First-principles data

When outward diffusion of O at the stepped Ir(211) surface (the most weakly bound atom of an adsorbed layer of 9.6 O atoms/nm² (7 per cell), with the others left on the surface, from its most stable site up to 2.15 Å deep to that on the surface) is calculated with rev-vdW-DF2 + harmonic transition-state theory (remark: not checked against measurements; metastable, as a structure with another adatom moved lies lower; rough, as the saddle is mainly a motion of other atoms; the saddle leads to a state with another adatom moved), the log10 of the rate constant in s⁻¹ (200 °C) is 12.6, the log10 of the rate constant in s⁻¹ (300 °C) is 12.7 and the log10 of the rate constant in s⁻¹ (400 °C) is 12.8.
We ran r2SCAN+rVV10 on a free-standing (111) film of 5 cation layers cut from monoclinic (P21/c) HfO2 (with 2 × (O replaced by NH) on each face per 49 Å² cell) (remark: not checked against measurements; sensitive to the arrangement of H) and found that its magnitude of the difference between its faces' vacuum levels is 0.00 eV and its change in ionisation energy from the bare film (from the bulk band edge, mean of both faces) is -1.02 eV.
When Zr adatom on free-standing graphene with a F-passivated six-atom pore (one ring missing), one F on each of the 6 rim atoms is calculated with rev-vdW-DF2 on r2SCAN+rVV10 geometries (remark: the same calculation in r2SCAN+rVV10 missed its lab check; a lower state that displaces an atom of the sheet isn't counted), the binding energy (at its deepest site, against the free atom, positive if bound) is 2.52 eV and the energy relative to an adatom on the pristine sheet (at its deepest site) is -0.37 eV.
When an O atom (bonded to 2 In and 2 Ga; 3.54 Å from the defect) at interstitial H (charge -1; as a hydroxyl; nearest metals In at 2.6 Å, In at 2.7 Å, In at 2.7 Å, In at 2.8 Å and In at 2.9 Å) in amorphous mixed oxide of indium, gallium and zinc in the atomic proportions 10:1:1 is calculated with DFT (r2SCAN) (remark: not checked against measurements; a learned potential made the glass; it may ionize in a larger cell; metals trap two of the electrons, and in HSE06 such forms are almost never as stable as charge +1; without the cell's charged background, about 0.2 eV higher per unit of positive charge; with the core hole its sign may differ), the initial-state O 1s binding-energy shift (relative to its element's mean in the defect-free film) is -0.27 eV and the initial-state O 1s binding-energy shift (relative to the same atom without the defect) is 0.05 eV.
We ran scalar-relativistic MP2 on an isolated Sr⁰–Nb⁰ atom pair (lowest electronic state found, relative to the separate atoms) (remark: not checked against measurements; less sure, as one determinant describes the pair poorly) and found that its interaction energy (2.2 Å apart) is 1.214 eV, its interaction energy (2.4 Å apart) is 0.226 eV and its interaction energy (2.6 Å apart) is -0.252 eV.
When a vacancy of Si in HfSiO4 (I41/amd) (charge -2, spin 1, about C2 symmetry, nucleus: Hf with 8 O at 2.05 to 2.27 Å, 2.05 Å from the atom with the most spin, mean of 2 alike) is calculated with hybrid DFT (HSE06) (remark: this charge is never the stable one; the isotropic part lacks core polarization), the principal ¹⁷⁷Hf hyperfine value (smallest in size) is -1.52 MHz, the principal ¹⁷⁷Hf hyperfine value (middle in size) is -5.49 MHz and the principal ¹⁷⁷Hf hyperfine value (largest in size) is -5.64 MHz.
We ran ωB97M-V/SMD//B3LYP-D4 with 12 explicit outer waters on [Zn(NH3)3(H2O)3]²⁺ + NH3 = [Zn(NH3)4]²⁺ + 3 H2O (aqueous) (remark: this method missed its lab check; the method's mean absolute error on like measurements is 1.8 log units) and found that its log10 of the binding constant at 25 °C is 2.8 and its standard Gibbs energy of reaction at 25 °C is -16.0 kJ/mol.
We ran r2SCAN with semicore states on an O atom (bonded to 1 In and 2 Ga at 1.81 to 2.32 Å) in a-In-Ga-O (cation ratio In:Ga = 1:5) (defect-free, quenched sample 1) (remark: such values missed their lab check; a learned potential made the glass) and found that its quadrupole coupling C_Q of ¹⁷O is 5.22 MHz.
We ran r2SCAN+rVV10 on the reaction BCl* → B* + Cl* (decomposition of an adsorbed fragment; the group's Cl moves to a surface Si atom that is two bonds from its site) bridging the two atoms of one dimer (Si and Si) on otherwise clean Si(001)-2×1 (2.36 nm² cell) and found that its length of the new Cl-Si bond in the product is 2.09 Å.
We ran DFT (r2SCAN) on a Ga atom (bonded to 4 O; to 5 O without the defect; 2.65 Å from the defect) at interstitial H (charge +1; as a hydroxyl; nearest metals Ga at 2.4 Å, Ga at 2.6 Å, Ga at 2.6 Å, Ga at 3.1 Å and Ga at 3.4 Å) in Ga2O3 in the amorphous state (remark: such values missed their lab check; a learned potential made the glass; includes a lasting rearrangement of the glass) and found that its quadrupole coupling C_Q of ⁷¹Ga is -18.1 MHz and its field-gradient asymmetry η is 0.82.
We ran DFT (r2SCAN) on an O atom (bonded to 1 In and 3 Zn; 3.91 Å from the defect) at interstitial H (charge -1; as a hydroxyl; nearest metals Zn at 2.3 Å, Zn at 2.3 Å, In at 2.5 Å, Zn at 2.6 Å and Zn at 2.6 Å) in a-In-Zn-O (cation ratio In:Zn = 1:5) (remark: such values missed their lab check; a learned potential made the glass; it may ionize in a larger cell; metals trap two of the electrons, and in HSE06 such forms are almost never as stable as charge +1; includes a lasting rearrangement of the glass; the sign means little, as η is near 1) and found that its quadrupole coupling C_Q of ¹⁷O is -1.42 MHz and its field-gradient asymmetry η is 0.98.
When an Al atom (bonded to 4 O at 1.71 to 1.81 Å; 3.6 Å from the defect's centre; 0.3 Å into the amorphous Al2O3 from the interface) at interstitial H (charge -1; 1.5 Å into the amorphous Al2O3 from the interface) in a stack of bilayer of a-Al2O3 on top of a-SiO2 is calculated with HSE06 ΔSCF (remark: atoms' shifts narrowly missed their lab check; one small model of the interface; the frozen core made Al's shifts 12% off in test molecules), the core-level Al 2p binding-energy shift (relative to the mean line inside the amorphous Al2O3 without the defect) is -0.54 eV.
We ran DFT (r2SCAN) on O/Ru(10-10) (hcp Ru) at 16.3 O atoms/nm² after random deposition and annealing (mean of 2 samples, cut with its top layer 0.78 Å above the next, 92 Å² surface cell) (remark: not checked against measurements) and found that its fraction of reflected electrons that keep their in-plane wavevector is 0.36 and its fraction of electrons reflected into another band is 0.56.
When a C atom (bonded to H and 2 C; one of 4 alike) of intact adsorbed benzotriazole on bare C54-TiSi2(001) (coverage 0.64 per nm²) is calculated with r2SCAN ΔSCF on r2SCAN+rVV10 geometries (remark: not checked against measurements; the thin slab distorts; the surface is metastable, as it has a lower form), the core-level C 1s binding-energy shift (relative to C bonded to H and 2 C in gaseous benzotriazole, 1.38 and 1.41 Å from its heavy neighbours, after adding the adsorbate-free surface's work function) is -1.88 eV, the initial-state part of the C 1s shift (relative to C bonded to H and 2 C in gaseous benzotriazole, 1.38 and 1.41 Å from its heavy neighbours, after adding the adsorbate-free surface's work function) is 0.19 eV and the final-state (screening) part of the C 1s shift (relative to C bonded to H and 2 C in gaseous benzotriazole, 1.38 and 1.41 Å from its heavy neighbours, after adding the adsorbate-free surface's work function) is -2.07 eV.
When thiophene adsorbed on Mo(110), with half a layer of O in threefold hollows (2×1) (coverage 0.89 per nm², intact) is calculated with r2SCAN+rVV10, the deformation energy of the surface is 0.13 eV, the deformation energy of the adsorbate is 0.02 eV, the interaction energy of the deformed adsorbate and surface is -1.01 eV and the nonlocal dispersion term of the adsorption energy is -0.45 eV.
We ran transition-state theory on optB88-vdW//r2SCAN+rVV10 on tricarbonyl(2,3-dimethylbutadiene)ruthenium adsorbed on a full inhibitor layer of acetylacetone (enol) (bound by Hacac → C5H7O2* + ½ H2; 3.4 per nm²) on clean (100)-oriented TiN surface (1.78 nm² cell, gas at 10 Pa) (remark: not checked against measurements; its electronic state is in doubt; with estimated vibrations) and found that its log10 of the equilibrium fractional coverage by the intact molecule, ignoring reactions (250 °C) is -9.2.
When a single Cu adatom on Cu(100) with Ta in a quarter of its top layer is calculated with r2SCAN+rVV10 (remark: the adatom is partly embedded, or the surface buckles under it; the added element's arrangement is assumed), the distance to the nearest Cu atom (at its lowest site) is 2.36 Å, the height above the clean surface's outermost atom (at its lowest site) is 1.27 Å, the Bader charge (at its lowest site) is -0.18 e and the magnitude of its Hirshfeld spin moment (at its lowest site) is 0.00 μB.
We ran HSE06-D3(BJ)//r2SCAN+rVV10 with a ωB97M-V cluster correction on the etch step (*O)2SiF2 + CH3F(g) → (*O)SiF3 + *OCH3 (CH3F breaking the Si-O back bond; once the site has reacted with 1 HF) on α-cristobalite SiO2(101) with 4.9 F per nm² (1.63 nm² cell) (remark: r2SCAN+rVV10 missed its lab check on barriers) and found that its activation barrier (from the adsorbed state) is 2.75 eV, its transition-state energy (relative to the separated reactants) is 2.49 eV, its reverse barrier is 2.76 eV and its overall barrier (largest rise from any state to a later one) is 2.75 eV.
We ran ωB97M-V//ωB97X-D3(BJ) on the formation of the TaCl4(C2H4)⁺/Cl⁻ ion pair in electron collisions with free TaCl5(C2H4) molecules (remark: not checked against measurements) and found that its thermochemical threshold energy at 0 K is 7.02 eV.
We ran r2SCAN+rVV10 on the reaction Ge-H* + InMe3 → Ge-InMe2* + CH4 (ligand exchange on a hydrogen-ended surface) on Ge(100)-2×1 with both atoms of every dimer capped by a single H (1.28 nm² cell) and found that its length of the new In-Ge bond in the product is 2.64 Å.
When the gas-phase ion-pair formation e⁻ + SiHMe2 → SiMe2⁺ + H⁻ + e⁻ is calculated with B2GP-PLYP-D3(BJ)//ωB97X-D3(BJ) (remark: not checked against measurements), the thermochemical threshold energy at 0 K is 9.94 eV.
When an O atom (bonded to 2 In and 1 Zn; 3.24 Å from the defect) at an O vacancy holding one H (charge -1; as H on metal; the missing O was bonded to 2 In and 1 Ga; nearest metals In at 1.9 Å, In at 2.5 Å, Ga at 3.1 Å, Ga at 3.7 Å and Ga at 3.8 Å) in InGaZnO4 in the amorphous state is calculated with LAK on r2SCAN geometries (remark: such values missed their lab check; a learned potential made the glass; it may ionize in a larger cell; metals trap two of the electrons, and in HSE06 such forms are almost never as stable as charge +1), the quadrupole coupling C_Q of ¹⁷O is 4.41 MHz.
We ran HSE06 (partly with r2SCAN force constants) + T-matrix and Boltzmann transport on an O_{i} center in wurtzite AlN (P63mc, No. 186) (neutral, 1e20 defects/cm³) (remark: the same calculation in r2SCAN missed its lab check) and found that its mean phonon-defect scattering rate (2 THz) is 0.49 ns⁻¹, its mean phonon-defect scattering rate (3 THz) is 3.0 ns⁻¹, its mean phonon-defect scattering rate (4 THz) is 16 ns⁻¹, its mean phonon-defect scattering rate (6 THz) is 120 ns⁻¹, its mean phonon-defect scattering rate (8 THz) is 93 ns⁻¹ and its mean phonon-defect scattering rate (12 THz) is 53 ns⁻¹.
When the gas-phase reaction GeH3(OiPr) → GeH2 + iPrOH is calculated with PBE0-D3(BJ) (remark: not checked against measurements), the reaction enthalpy at 298 K is 172.3 kJ/mol and the reaction entropy at 298 K and 1 bar is 157 J/(mol K).